First-principles data

tetragonal Ca₂PdCu₃Ge₄ (space group P4̄m2, tetragonal)
functional: DFT-r2SCAN
width of hyperbolic range: 0.00 eV
mean interband ε2 from 800 to 2500 nm: 33